First-principles data

formula	symmetry	method	result	experimental value
LiTaWO6	R3	DFT (r2SCAN)	theoretical least direct gap 3.46 eV	-
LaPt3S4	Pm-3n	DFT (r2SCAN)	bulk modulus 126 GPa	-
ordered Mg0.8Cd0.2S	R-3m	HSE06, on the structure from r2SCAN+rVV10	electronic permittivity in HSE06 5.35	-
CsCrCl3	Pm-3m	DFT (PBE)	largest atomic moment 3.53 μB; magnetisation 0.36 T; size of the spin polarisation at Fermi level 100 %; lead of parallel spins over the best other order 38 meV per magnetic atom	CsCrCl3 (phase not stated): ordered moment = 3.2 μB (for Cr, neutron diffraction)